Simulation summary

ilmenite CdSnO3 [R-3] by PBEsol -> ρ_calc 7.097 g/cm³, mean nearest-neighbour distance 2.095 Å, cell parameter a 5.493 Å, c lattice constant 14.99 Å, shortest Sn nearest-neighbor distance 2.062 Å; vs measured: a = 5.453, c = 14.96 Å (ilmenite, 298 K); CdSnO3 (perovskite type, Pnma): density = 7.615 g/cm³ (X-ray cell volume)
zinc blende gallium phosphide [F-43m, cubic] by PBE -> hole conductivity effective mass (directional harmonic mean) 0.191 m_0, G_H 49.08 GPa, Hill Young's modulus E_H 122.0 GPa, elastic constant C11 125.1 GPa, elastic constant C12 55.85 GPa, elastic constant C44 62.00 GPa; vs measured: hole mass = 0.67 m_e (sphalerite), shear modulus = 56.5 GPa, Young's modulus = 140 GPa, C11 = 141.2 GPa (zincblende, single crystal, 300 K, n-type, 1-8e16 cm-3), C12 = 62.03 GPa (zinc blende, 300 K), C44 = 70.33 GPa (single crystal, 300 K)
Ru3Ir2Co [P-3m1, trigonal] by PET-OMat-S (machine-learned potential) -> volume per atom 13.7 Å^3/atom
Ba2SrZr3O9 [P4/mmm, tetragonal] by PBE (remark: doubtful) -> hole conductivity effective mass (directional harmonic mean) 1.339 m_0
NaLiSiH6 [F-43m, cubic], +1% uniaxial strain along [111], other dimensions held by PBE (remark: without LO-TO splitting) -> ω_max(Γ) 1888 cm⁻¹
MgPbS2 [P4/mmm, tetragonal] by PET-OMat-S (machine-learned potential) (remark: without LO-TO splitting) -> ω_max(Γ) 195 cm⁻¹
Ni2PtPd [C2/m, monoclinic], -3% biaxial strain in the (001) plane by WC -> net spin moment 0.50 μB per atom
PtPdAu6 [P4/mmm], -2.4% biaxial strain in the (001) plane by PBE -> volume per atom 17.1 Å^3/atom
Ca2TiMnO6 [P4/mmm, tetragonal] by SevenNet-l3i5 (machine-learned potential) (remark: not the ground state) -> incompressibility 154 GPa
WMoTe4 [Cm], +1.6% uniaxial strain along [010], other dimensions held by rev-vdW-DF2 -> E_strain 2.418 meV/atom, tension-positive uniaxial stress 1.920 GPa
Ga6AlN7 [C2/m, monoclinic] by r2SCAN -> volume per atom 9.2 Å^3/atom
HfPtSi [F-43m] by optB88-vdW -> effective mass of electrons 1.08 m_0
FeTaTe4 [P2/m, monoclinic] by rev-vdW-DF2 -> net spin moment 0.10 μB per atom
Ti2CdPb [I4/mmm, tetragonal] by PBE -> volume per atom 19.8 Å^3/atom
ordered GaTe0.5Se0.5 [P63mc, hexagonal], -3% biaxial strain in the (0001) plane by r2SCAN+rVV10 -> lowest zone-centre optic mode frequency (negative when imaginary) 17.04 cm⁻¹
CoPt3Ni2 [C2/m], -0.75% biaxial strain in the (001) plane by PBEsol -> longest Pt–X distance (X = first-shell neighbor) 2.681 Å, out-of-plane strain ε_⊥ for the (001) orientation 0.712 %